{"compound": "CeHgO3Rb", "space_group": "Cmmm", "method": "DFT-r2SCAN", "density [g cm⁻³]": 5.82, "energy above the lowest-energy combination of other phases [meV per atom]": 134, "cohesive energy [eV/atom]": 4.49}
{"compound": "sinhalite (AlBMgO4)", "method": "DFT-r2SCAN", "high-frequency dielectric constant ε∞ (r2SCAN)": 2.82}
{"compound": "RuSb3Sr3", "space_group": "P-6m2", "method": "DFT-r2SCAN", "maximum local moment m_max [μB]": 1.55, "μ0M [T]": 0.00, "magnitude of the spin polarisation of the Fermi-level density of states [%]": 0.00, "energy gain of the FM state over the most stable alternative spin configuration [meV per magnetic atom]": -45}
{"compound": "LaN3Sc2", "space_group": "Pm", "method": "DFT-r2SCAN", "calculated smallest direct gap [eV]": 0.68}
{"compound": "Fe3O6SeSr2", "space_group": "I-42m", "method": "DFT-HSE06", "calculated smallest direct gap [eV]": 2.93, "calculated Eg (with SOC) [eV]": 2.83, "density [g cm⁻³]": 3.63}
{"compound": "Co3Pd2V", "space_group": "P-62m", "system": "j: 0.0, double counting: fixed, bands: pbesol, kelvin: 600", "method": "PBEsol+DMFT at 600 K with J = 0 eV and a fixed double counting", "spectral weight on magnetic ions normalised to the total at the poorer edge of the DMFT energy gap, assigned 0 if there is no gap or a broad band sets it [%]": 0.00}
{"compound": "MoCuGeP3", "space_group": "P3m1", "method": "r2SCAN+rVV10", "atomic volume [Å³ per atom]": 17.0}
{"compound": "MoNSn", "space_group": "P-3", "method": "r2SCAN+rVV10", "atomic volume [Å³ per atom]": 19.4}